Calculated properties

When an O atom (bonded to 2 In and 1 Ga; 2.88 Å from the defect) at an O vacancy holding one H (charge -1; as H on metal; the missing O was bonded to 1 In, 1 Ga and 1 Zn; nearest metals Zn at 1.9 Å, Ga at 1.9 Å, In at 2.2 Å, Ga at 3.2 Å and In at 3.7 Å) in amorphous In-Ga-Zn-O (In:Ga:Zn = 3:2:1) is calculated with HSE06 on r2SCAN geometries (remark: such values missed their lab check; a learned potential made the glass; metals trap two of the electrons, and in HSE06 such forms are almost never as stable as charge +1), the NQCC C_Q for ¹⁷O is 5.74 MHz.

When CH2N(CH2)CH2CH2N(ads) on Ni2Al3(10-11) with Al termination is calculated with r2SCAN+rVV10//rev-vdW-DF2 (remark: the same calculation in rev-vdW-DF2 missed its lab check), the formation energy w.r.t. CH4(g) + NH3(g) + H2(g) is 2.29 eV.